Simulation summary

compound, symmetry, system, method, remark, result
Ni2Al3, P-3m1, "neutral Ni vacancy, removed Ni referred to the pure element", DFT-r2SCAN, not checked against measurements, formation energy 2.1 eV
gas-phase reaction HfCl4 + Si(NH2)(OSiH3)3 → Hf(NH2)Cl3 + SiCl(OSiH3)3, -, second reactant: a molecular model of an amino group on oxide; surface modeled: silicon oxynitride, transition-state theory with Eckart tunneling on ωB97M-V//ωB97X-D3(BJ), "not checked against measurements; the pair has a much lower bound form, so the molecule may stay on the site instead; another of the model's groups binds in the highest saddle, which may lie too low; overstated, as the saddle lies below the reactants", log10 of the ratio of reaction rate to collision rate at 100 °C in the high-pressure limit -8.3; log10 of the ratio of reaction rate to collision rate at 200 °C in the high-pressure limit -8.3; log10 of the ratio of reaction rate to collision rate at 300 °C in the high-pressure limit -8.3; log10 of the ratio of reaction rate to collision rate at 400 °C in the high-pressure limit -8.2
amorphous Si3N4 surface with 4.3 NH2 nm⁻² and 4.3 NH nm⁻², -, "trihydrido(trimethylamine)aluminium adsorbed, simulation cell cross-section 1.16 nm²", rev-vdW-DF2//r2SCAN+rVV10, not checked against measurements; one patch of a glass that a learned potential made; the slab has a lower form, "adsorption energy of the intact molecule, negative when bound -1.00 eV"
anatase-type TiO2 containing 1 interstitial H and 1 Ti-site La for every 16 formula units, -, "lowest-energy configuration found, zero stress, space group Pm, axes of the ideal anatase cell with a ≤ b", DFT-PBEsol, the same calculation in r2SCAN+rVV10 missed its lab check, "soft phonon frequency for polarization along a 252 1/cm; soft-mode frequency (E ∥ b) 237 1/cm; polar soft-mode frequency ωSM along c 274 1/cm; soft-mode dielectric strength normalised to the sum over all polar phonons (E ∥ a) 0.15; proportion of the ionic dielectric response along b arising from the soft phonon 0.38; soft-mode fraction of the ionic dielectric tensor component ε_ion,cc 0.11"
electron-induced loss of a singly charged iodine cation from gas-phase POI leaving neutral PO and 2 free electrons, -, -, r2SCAN-D4//ωB97X-D3(BJ), not checked against measurements, 0 K thermochemical threshold energy 12.86 eV
C6H6 adsorbed on Ru(10-15), -, -, rev-vdW-DF2, this method missed its lab check, ΔE_ads (negative for stable adsorption) -2.53 eV; reaction energy of formation from gaseous CH4 and gaseous H2 3.83 eV
free pair of neutral boron and scandium atoms, -, "lowest state found, referenced to the free atoms", scalar-relativistic r2SCAN, not checked against measurements, interaction energy at a separation of 0.8 Å 59.75 eV; interaction energy at a separation of 0.9 Å 34.21 eV; interaction energy at a separation of 1 Å 19.70 eV; interaction energy at a separation of 1.1 Å 11.53 eV; interaction energy at a separation of 1.2 Å 6.811 eV; interaction energy at a separation of 1.3 Å 3.860 eV
monoclinic hafnium dioxide, -, "H(i)–F(O), 3-fold Hf-coordinated O site, mean distance 2.08 Å, total magnetic moment 0 μB for q = 0 and 1 μB for q = -1", DFT-r2SCAN, one charge is never the lowest (negative U); one charge would lose its carrier to a band; the host also self-traps holes; such values missed their lab check, emission FWHM at 0 K for hole capture in charge state -1 0.53 eV
V_O in amorphous In-Ga-O (In:Ga = 1:1 at. ratio), -, site-averaged, DFT-HSE06, "a learned potential made the glass; probably too shallow; leaves out levels buried in the valence band, so may be too shallow; some of its traps are shallow in r2SCAN, and may ionise in a larger cell", "occupied KS defect level relative to the CBM, charge state 0 -1.43 eV"
SiClF* dissociation to SiCl* + F* on Si-terminated PtSi(011) (cell axes ordered b < a < c), -, -, rev-vdW-DF2, not checked against measurements, energy of reaction with all species adsorbed separately -0.40 eV
amorphous In-Ga mixed oxide with a molar In-to-Ga ratio of 1:2, -, "In atom (bonded to 5 O at 2.04 to 2.19 Å), no defects, quench #2", HSE06 on r2SCAN geometries, "such values missed their lab check, which had only other elements; a learned potential made the glass", indium-115 quadrupolar coupling C_Q 340 MHz
reaction CN* → C* + N* on Hf/N-terminated HfN(100), -, -, optB88-vdW//rev-vdW-DF2, not checked against measurements; the program warned about an electronic state, energy of reaction with all species adsorbed separately 2.43 eV